## amorphous InGaZnO4 quenched at 270 K/ps, O atom (bonded to 1 In, 1 Ga and 1 Zn; 3.40 Å from the defect) at an O vacancy (charge 0; the missing O was bonded to 2 Ga and 1 Zn; nearest metals Zn at 1.6 Å, Ga at 1.8 Å, Ga at 1.8 Å, Zn at 3.2 Å and In at 3.4 Å)
HSE06 on r2SCAN geometries results
remark: such values missed their lab check; a learned potential made the glass
¹⁷O QCC (C_Q): -5.37 MHz